First-principles data

At the PBE level, BePt in No. 194 shows a formation energy from the elements of -0.55 eV per atom.

According to r2SCAN, AsLaS in No. 62 has a density of 5.66 g/cm³, an energy above the lowest-energy combination of other phases of -90 meV per atom, a cohesion energy of 5.15 eV per atom and a density of states at the Fermi energy of 0.00 per eV per atom.

At the PBE level, the (112) surface of tetragonal Mo2B in I4/mcm shows a surface energy per unit area of 3.09 J/m^2.

According to HSE06, Cd2Cl6Hg in No. 166 has a computed energy band gap of 3.83 eV.

At the VASP (PBEsol with hybrid band edges) level, CuI–CuBr alloy (10% CuBr) doped with S to 10^18 cm⁻³ and grown at 250 °C at anion share 1 shows a log10 of the free hole concentration p in cm⁻³ of 19.04, an acceptor level E_A of 0.354 eV, a log10 of the compensating charge density in cm⁻³ of 17.83, a log₁₀ solid solubility (cm⁻³) of 18.44 and a thermodynamic supersaturation of -0.0235 eV.

According to RPBE, Ba2C6Th in No. 15 (compare: mixture) has a V_0 (RPBE) of 20.50 Å³/atom and an energy of formation E_f at the RPBE level of -0.055 eV per atom.

According to HSE06, AlO4Ta in No. 12 has a computed energy band gap of 5.78 eV.

At the r2SCAN level, Cu2Ga in I4/mmm shows a mean atomic volume of 12.5 Å³/atom.

At the DFT code (r2SCAN) level, CuGaO2–CuAlO2 alloy (15% CuAlO2) doped with Mg to 10^16.6 cm⁻³, grown at 450 °C, anion share 1, copper share 1 and a hydrogen partial pressure of 10^−1 bar, with a post-growth anneal at 450 °C (remark: hydrogen from H2 or its compound with the anion, whichever gives it the lower chemical potential) shows a log10 of the free hole concentration p in cm⁻³ of 18.25, an acceptor level E_A of 0.466 eV and a thermodynamic supersaturation of -0.881 eV.

At the rev-vdW-DF2 level, Ac2BiI2 in R-3m shows a net magnetic moment μ of 0.00 μB per atom.

According to r2SCAN, Co2Ge2Th in No. 139 has a mean atomic volume of 16.7 Å³/atom.

According to r2SCAN, CuO4Sr2 in No. 139 has a net magnetic moment μ of 0.00 μB per atom.